Crystal	Method	Remark	Thermochemical threshold at 0 K [eV]
gas-phase dissociative ionization e⁻ + TeHEt → TeEt + H⁺ + 2 e⁻	B2GP-PLYP-D3(BJ)//ωB97X-D3(BJ)	not checked against measurements	16.19
the gas-phase dissociative electron attachment e⁻ + Mo(CO)2(N2) → Mo(CO)(N2)⁻ + CO	r²SCAN-D4//ωB97X-D3(BJ)	not checked against measurements; the double hybrid and the other functionals disagree; a ground state's spin is unsure	0.98